DFT results

compound  space group  system  theory  remark  static dielectric constant  measured
Sc4GaAlN6  Amm2, #38  -  PBEsol  doubtful  100.2  -
ordered RbMgP0.5Sb0.5  P4mm, #99  -  BLYP  doubtful  14.1  -
Cs2LiTlCl6  Fm-3m, #225  +0.5% equibiaxial strain in (001)  PBEsol  -  14.9  -
BeMgZn2Te4  P-42m, #111  -  r2SCAN  -  9.4  -
BaAu2SiS3Se  P1, #1  -  PBEsol  doubtful  13.6  -
2H delafossite YCuO2  -  uniaxially strained by +0.8% along [0001]  r2SCAN+D3(BJ)-ATM  -  10.2  -
GaN  -  +3% equibiaxial strain in (10-10)  GAM  doubtful  12.7  unstrained GaN (wurtzite, P63mc): static permittivity = 9
Al6PAs5  P-4m2  -  PBEsol  -  11.4  -
LaYMo2N6  Amm2  -2.25% biaxial strain in the (010) plane  r2SCAN  doubtful  26.5  -
CsNbF6  R-3m  -  r2SCAN  -  6.0  -
Rb2SrSn2Se4  C2/m, #12  -  PBEsol  doubtful  16.4  -
Ca3Ta2O8  R-3m  -  r2SCAN  -  36.7  -